Calculations on one impact of a neutral 25 eV Xe atom on one-layer-thick 2D MoS2 (incidence along the surface normal, impact parameters of 1.44 Å and 1.89 Å with respect to two first-layer S atoms, surface temperature 0 K, depth counted downward from the top host atom) with r²SCAN molecular dynamics (remark: one trajectory, not a mean) yield a gain in potential energy (at 1.3 fs) of -0.03 eV, a gain in potential energy (at 11.6 fs) of 0.05 eV, a gain in potential energy (at 22.3 fs) of 0.70 eV, a gain in potential energy (at 33.4 fs) of 3.22 eV, a gain in potential energy (at 45.7 fs) of 8.76 eV and a gain in potential energy (at 48.5 fs) of 10.13 eV.

Calculations on the reaction CH2* → CH* + H* on Si-terminated CoSi2(111) with rev-vdW-DF2 (remark: this method missed its lab check) yield an activation barrier from the adsorbed reactant of 1.67 eV.

With transition-state theory on r²SCAN+rVV10, we obtain for the reaction Si-O + H2O → Si-OH + H-O of one molecule with one Si-O bond in H-free a-SiO_xC_y with 9 at.% C (cell composition Si42C10O64) (for one representative 1.63 Å Si–O bond, attacked Si coordinated by 3 O and 1 C, leaving O by 2 Si, Si–O–Si angle 139°) (remark: not checked against measurements; the glass is a bond-switching model; other bonds change too; may be several orders of magnitude too high; the highest of 3 saddles; includes the molecule's move from another atom, where it may react more easily; rough, as the saddle's unstable mode wasn't resolved; no tunnelling or back reaction) a log10 of the rate constant in s⁻¹ (once the molecule is beside the bond, 25 °C) of -11.6.

Calculations on Be-doped tetragonal (P42/nmc) Hf0.5Zr0.5O2 with Be on 6.25% of cation sites and compensating vacancies on 3.12% of O sites (cell and ions relaxed to zero stress, single Hf15Zr15Be2O62 SQS cell) with LDA (remark: not checked against measurements) yield a calculated band gap (counting any defect levels) of 4.0 eV.

Calculations on the polar Pca2₁ phase of Hf0.5Zr0.5O2 with 3.12 cat.% Sr and compensating vacancies on 1.56% of O sites ((111) film, εxx = εyy = 0%, single SQS cell (Zr16Hf15SrO63)) with r2SCAN (remark: not checked against measurements) yield a lattice constant a of 5.275 Å, a lattice constant b of 5.060 Å and a lattice constant c of 5.102 Å.

With optB88-vdW//rev-vdW-DF2, we obtain for the reaction Ru(cymene)(tmm)(g) + 7 N2H4(g) → Ru(s) + 14 HCN(g) + 17 H2(g) (cymene: p-cymene, tmm: trimethylenemethane) (remark: this method missed its lab check, putting depositions too far uphill) an electronic reaction energy of 15.86 eV, a reaction free energy with each gas at 1 bar (200 °C) of -4.17 eV, a reaction free energy with each gas at 1 bar (300 °C) of -7.38 eV and a reaction free energy with each gas at 1 bar (400 °C) of -10.64 eV.

Calculations on a Cu interstitial in gallium(III) nitride with r²SCAN with HSE06 band edges + a hydrogenic model with r²SCAN's band mass (remark: a lower state may be missing; less sure for a partly filled d or f shell; the host's gap may be too narrow) yield a transition level above valence band (+1/0) of 3.19 eV and a transition level below conduction band (+1/0) of 0.03 eV.

Calculations on an In atom (bonded to 4 O and 1 H; to 5 O without the defect; 2.27 Å from the defect) at an O vacancy holding two H (charge +2; as one H on metal and a hydroxyl; the missing O was bonded to 2 In, 1 Ga and 1 Zn; nearest metals Ga at 1.9 Å, Zn at 2.1 Å, In at 2.3 Å, In at 2.5 Å and Zn at 3.3 Å) in InGaZnO4 (amorphous, quench rate = 3 K/ps) with r2SCAN (remark: not checked against measurements; a learned potential made the glass; without the cell's charged background, about 0.2 eV higher per unit of positive charge; with the core hole its sign may differ) yield an initial-state In 1s binding-energy shift (relative to its element's mean in the defect-free film) of 0.62 eV and an initial-state In 1s binding-energy shift (relative to the same atom without the defect) of 0.58 eV.

With optB88-vdW//r²SCAN+rVV10, we obtain for the reaction N-[C4H8O]* + Ru(EtCp)(dmpd) → N-Ru(EtCp)* + [C4H8O]dmpd* (Ru(EtCp)(dmpd) = (2,4-dimethylpentadienyl)(ethylcyclopentadienyl)ruthenium) at a full inhibitor layer of butanal (bound by butanal → C4H8O*; 0.9 per nm²) on amorphous Si3N4 with 4.3 NH2 and 4.3 NH per 100 Å² of surface (cell footprint 1.16 nm²) (remark: not checked against measurements; crowded by its periodic images; from a constrained structure, not a true saddle; its edge-sharing tetrahedra may be unusually reactive; one patch of a glass that a learned potential made; the slab has a lower form) an activation barrier (from the adsorbed state) of 6.37 eV.

With PBEsol + defect scattering theory, we obtain for interstitial O in Al3Nb [I4/mmm] (D022 structure) (remark: not checked against measurements; only the initial slope, as a whole at.% may add far less) a residual resistivity in the dilute limit (averaged over directions) of 21.1 μΩ cm per at.%.

With PBEsol on HSE06 geometries, we obtain for a pair made of a substitutional Si impurity at the Al site and a vacant Al site in α-aluminium oxide (charge 0, spin 1, about C1 symmetry, nucleus: Al with 6 O at 1.80 to 2.07 Å, 1.94 Å from the atom with the most spin, mean of 2 alike) (remark: the isotropic part lacks core polarization) an isotropic ²⁷Al hyperfine coupling a of -7.07 MHz and an axial ²⁷Al hyperfine coupling b (A∥ = a + 2b) of 0.49 MHz.

With transition-state theory on PBE0-D3(BJ), we obtain for the gas-phase reaction GeH3(SH) → GeH2 + H2S (remark: not checked against measurements; the saddle lies below the separated products) a log10 of the high-pressure rate constant in s⁻¹ (200 °C) of -7.9, a log10 of the high-pressure rate constant in s⁻¹ (300 °C) of -4.2 and a log10 of the high-pressure rate constant in s⁻¹ (400 °C) of -1.5.

Calculations on a-InGaZnO (In:Ga:Zn = 1:4:1) with one O atom replaced by Cl (charge +1, as a chloride ion, with Cl bonded to Zn at 2.32 Å, Zn at 2.42 Å, Ga at 2.60 Å, In at 2.60 Å) with r2SCAN (remark: a learned potential made the glass) yield a highest harmonic wavenumber of the defect's atoms, with the host held of 286 cm-1 and a Bader charge of that Cl of -0.65 e.

With HSE06 ΔSCF on r²SCAN geometries, we obtain for an O atom (neighbours Zn at 1.93 Å (which has 4 O), Zn at 2.00 Å (4 O), Zn at 2.17 Å (4 O), In at 2.23 Å (4 O); 2.59 Å from the defect) at interstitial H (charge -1; as H on metal; nearest metals Zn at 1.6 Å, In at 1.9 Å, Zn at 2.7 Å, Zn at 2.8 Å and Zn at 2.8 Å) in amorphous oxide of In and Zn in the atomic ratio 1:2 (remark: not checked against measurements; a learned potential made the glass; the structure isn't a minimum in HSE06; usually not the lowest form at this charge; without the cell's charged background, about 0.2 eV higher per unit of positive charge) a core-level O 1s binding-energy shift (relative to its element's mean in the defect-free film) of 0.21 eV.

With transition-state theory on r²SCAN+rVV10, we obtain for the reaction Ti-O + H2 → Ti-H + H-O of one molecule with one Ti-O bond in TiO2 with an amorphous structure (one representative bond, d(Ti–O) = 1.92 Å, forming ∠Ti–O–Ti = 102° and 160°, attacked Ti bound to 6 O, leaving O to 3 Ti) (remark: not checked against measurements; a learned potential made the glass; may be several orders of magnitude too high; the search is unsure in glasses with a metal; reducing the cations instead may be far more favourable; the attacked bond doesn't fully break; no tunnelling or back reaction) a log10 of the rate constant in s⁻¹ (once the molecule is beside the bond, 25 °C) of -18.4 and a log10 of the rate per bond in s⁻¹ (in equilibrium with the gas at 1 bar, 25 °C) of -31.9.

With ωB97M-V//ωB97X-D3(BJ), we obtain for the gas-phase dissociation TiMeF2⁻ → TiF2 + CH3⁻ (remark: not checked against measurements; a ground state's spin is unsure) a dissociation energy at 0 K of 3.57 eV.

With r²SCAN-D4//PBE0-D3(BJ), we obtain for the gas-phase reaction TaF5 + SiH4 → TaHF4 + SiH3F (remark: not checked against measurements) an activation enthalpy at 298 K (one step, from separated reactants) of 69.2 kJ/mol.

With r²SCAN+rVV10, we obtain for polar orthorhombic (Pca21) HfO2 with Al on 6.25% of the cation sites and Ta on 6.25% of the cation sites (stress-free, one quasi-random Hf28Al2Ta2O64 cell, uniform polarization reversal with oxygen crossing the cation planes, through Pbcm) a mean travel of the anions relative to the cations of 0.743 Å and an effective charge of an anion over its travel of -2.03 e.

With r²SCAN+rVV10, we obtain for one Kr atom in glassy phosphosilicate network of composition Si32P4O74 with 0.125 P atoms per Si (TS geometry, bottleneck site of one supercell, within a ring formed by 9 Si, 1 P and 10 O atoms, centred 2.29 Å from the closest atom of the undistorted network, shortest contact Kr···O = 2.78 Å) (remark: the glass is a bond-switching model) a Bader charge of Kr of 0.02 e, a largest displacement of an atom of the glass of 0.71 Å and a strain energy of the glass of 0.89 eV.

With transition-state theory on r²SCAN+rVV10, we obtain for (cyclopentadienyl)indium adsorbed on a full inhibitor layer of (dimethylamino)trimethylsilane (bound by SiMe3(NMe2) + H* → SiC3H9* + C2H7N; 2.8 per nm²), less one molecule per cell, on amorphous SiO2 with 4.1 OH per nm² (1.45 nm² cell) (remark: not checked against measurements; one patch of a glass that a learned potential made; the slab has a lower form; with estimated vibrations) a Arrhenius activation energy of molecular desorption (250 °C) of 0.47 eV, a log10 of the prefactor of molecular desorption in s⁻¹ (250 °C) of 16.1, a log10 of the rate constant of molecular desorption in s⁻¹ (150 °C) of 10.5, a log10 of the rate constant of molecular desorption in s⁻¹ (250 °C) of 11.6 and a log10 of the rate constant of molecular desorption in s⁻¹ (350 °C) of 12.3.

With transition-state theory on optB88-vdW//r²SCAN+rVV10, we obtain for the reaction TiCl4 → TiCl3* + Cl* at a full inhibitor layer of acetylacetone (enol) (bound by Hacac → C5H7O2* + ½ H2; 3.4 per nm²), less one molecule per cell, on TiN (100), bare (1.78 nm² slab cell, gas phase at 10 Pa) (remark: not checked against measurements; from a constrained structure, not a true saddle; the rate leaves out the wait in a deeper state, so may be far too fast; the top may be a constrained point on the way into the layer; with estimated vibrations) a log10 of the reverse rate constant in s⁻¹ (250 °C) of -8.8 and a log10 of the reaction probability per collision (250 °C) of 0.0.

Calculations on a Cr interstitial in elemental silicon (charge +1, spin 5/2, about Td symmetry, nucleus: Cr with 10 Si at 2.47 to 2.76 Å, part of the defect and with the most spin) with DD-PBE0 on HSE06 geometries yield a net spin on the atom (in its Voronoi cell) of 3.682 electrons.

With PBE0-D3(BJ)//ωB97X-D3(BJ), we obtain for the gas-phase dissociative electron attachment e⁻ + GeMe3Br → GeMe2Br + CH3⁻ (remark: not checked against measurements) a thermochemical threshold energy at 0 K of 3.36 eV.

With PBEsol, we obtain for Ni on the Si site in MnP-type nickel monosilicide (remark: not checked against measurements) a lowest principal value of the elastic dipole (positive if it expands the crystal) of -4.0 eV, a middle principal value of the elastic dipole (positive if it expands the crystal) of -3.8 eV and a highest principal value of the elastic dipole (positive if it expands the crystal) of 1.1 eV.